Computed values

According to optB86b-vdW, BPN2F2 [Pc] has a crystallographic density Dx of 2.74 g/cm3.

At the r2SCAN+U level, Mn₂CaO₅ [Cmcm] shows a crystallographic density Dx of 4.51 g/cm3 and a signed distance to the hull of all other phases (positive above) of 78 meV per atom.

According to DFT-r2SCAN, Os₃V₃Ta₂ [C2] (NSP calculation) has a crystallographic density Dx of 15.18 g/cm3, a cohesive energy of 7.11 eV/atom and a density of states at the Fermi level of 0.72 per eV per atom.

At the r2SCAN+rVV10 level, Ca₄Li [R3̄m] shows a crystallographic density Dx of 1.41 g/cm3 and a cohesive energy of 2.05 eV/atom.